Calculated properties

trigonal In₃AgNi (No. 156), biaxially strained by +1% in the (101̄0) plane by PW91 => density of states within about 0.2 eV of the Fermi level 0.302 states/eV per atom
trigonal ordered In₀.₅Al₀.₅Sb (No. 156) by MS2 => computed band gap 0.8 eV
cubic Ir₄InCuO₈ (No. 216), -1.2% uniaxial strain parallel to [110] by GGA-PBE => volume 13 Å³/atom
trigonal BAl₂NP₂ (No. 156) by PET-MAD-S 1.6+D3(BJ) (machine-learned potential) (remark: without LO-TO splitting) => highest zone-center phonon frequency 853 cm-1